Calculated properties

aminated m-HfO2(001) (3.8 μ-NH2 and 3.8 μ-OH per nm²), reaction HfCl4 → HfCl3* + Cl*, 1.06 nm² cell, gas at 10 Pa by transition-state theory on ωB97M-V//r2SCAN+rVV10 (remark: r2SCAN+rVV10 missed its lab check on sticking probabilities; a lower path may exist; the slab has a lower form; with estimated vibrations) -> log k (base 10, k in s⁻¹) for the surface reaction from the adsorbed state at 250 °C -3.7
methylated amorphous SiO2 (a model of SiOCH), with 2.8 Si-CH3 and 1.4 OH per nm², reaction O-H* + Si(OH)(OtBu)3 → O-Si(OH)(OtBu)2* + tBuOH (Si(OH)(OtBu)3 = tris(tert-butoxy)(hydroxy)silane) at a full inhibitor layer of (dimethylamino)trimethylsilane (bound by SiMe3(NMe2) + H* → SiC3H9* + C2H7N; 0.7 per nm²), 1.45 nm² cell, gas at 10 Pa by transition-state theory on ωB97M-V//r2SCAN+rVV10 (remark: not checked against measurements; one patch of a glass that a learned potential made; the slab may have a lower form; with estimated vibrations) -> log k (base 10, k in s⁻¹) for the surface reaction from the adsorbed state at 250 °C -7.5